harmonic transition-state theory on optB88-vdW//rev-vdW-DF2 predicts that the reaction Ru(acac)2(CO)2* → Ru(CH3C(O)CHC(CH2)O)(acac)(CO)2* + H* on Ru(0001) precovered with 1.9 acac per nm² (1.59 nm² cell, acac: acetylacetonate) (remark: the same calculation in rev-vdW-DF2 missed its lab check on clean surfaces' barriers; may be too fast, as any rise to the separated fragments isn't counted) has a log10 of the forward rate coefficient in s⁻¹ at 200 °C of 10.6, a log10 of the forward rate coefficient in s⁻¹ at 300 °C of 11.0 and a log10 of the forward rate coefficient in s⁻¹ at 400 °C of 11.2. harmonic transition-state theory on rev-vdW-DF2 predicts that the reaction SiH2N(CH3)2* → SiHN(CH3)2* + H* on Mo(110) (remark: this method missed its lab check on barriers) has a log10 of the forward rate coefficient in s⁻¹ at 200 °C of 11.9, a log10 of the forward rate coefficient in s⁻¹ at 300 °C of 12.2, a log10 of the forward rate coefficient in s⁻¹ at 400 °C of 12.4 and a log₁₀(k_−1/s⁻¹), reverse step, per site with θ = 1 for each reacting adsorbate, T = 300 °C of 7.5.